Calculated properties

With r2SCAN, we obtain for CoPS (Pbca) a net spin moment of 0.00 μB/atom.

Calculations on the (11-1) Zr5S2 surface (C2/c) with r2SCAN yield a vacuum work function of 3.28 eV.

Calculations on the (211) surface of CaPd3O4 (Pm-3n) with r2SCAN yield an E_surf of 1.47 J/m2.

Calculations on Tl6TeO12 (R-3) with r2SCAN yield a net spin moment of 0.00 μB/atom.

With r2SCAN+rVV10, we obtain for GaZn3AgS5 (C2221) an average volume per atom of 20.1 Å³/atom.

With r2SCAN+DMFT at 600 K with a fixed double counting, paramagnetic, we obtain for PdMnSb6 (C2/m) a DMFT spectral gap in the paramagnetic state of 0.0 eV, a maximum DMFT instantaneous local moment √⟨m_z²⟩ of 2.92 Bohr magnetons and a maximum persistent local magnetic moment along one axis in the paramagnetic state (DMFT) of 2.49 Bohr magnetons.

With r2SCAN+rVV10, we obtain for Ag3Cs3Sb2 (R-3m) a calculated minimum vertical gap between the valence and conduction bands of 1.67 eV.

Calculations on CaLi2I4 (C2/m) with r2SCAN+rVV10 yield a ρ_calc of 3.73 g cm⁻³, an energy above the convex hull of competing phases of 23 meV per atom and a cohesive energy (E_coh) of 3.15 eV atom⁻¹.

With PBEsol, we obtain for Al16Rh7Ti6 (Fm-3m) an average volume per atom of 14.9 Å³/atom.

Calculations on PdSeI (P42/mmc) with optB86b-vdW yield a formation energy per atom of -0.26 eV atom⁻¹.

With r2SCAN, we obtain for Sn7TiO16 (Immm) an average volume per atom of 11.9 Å³/atom.

With r2SCAN, we obtain for Fe3Zr2Si (P63/mmc) a K0 of 146 GPa.

With r2SCAN, we obtain for the (110) Fe5Mn3 surface (Cmmm) an E_surf of 1.91 J/m2.

Calculations on Bi2Sr5Se2S6 (P-3m1) with r2SCAN+rVV10 yield an average volume per atom of 27.5 Å³/atom.

Calculations on Co(NO3)2·2H2O (P21/c) with r2SCAN+U+rVV10 yield a largest atom-resolved magnetic moment of 2.62 Bohr magnetons, a saturation magnetization of 0.00 T and an E(lowest non-FM order) − E(FM) of -7 meV per magnetic atom.

Calculations on MgCl6 (P-1) with a fit to the RPA's screening (on r2SCAN's bands) yield a range-separation parameter μ of 1.23 Å⁻¹.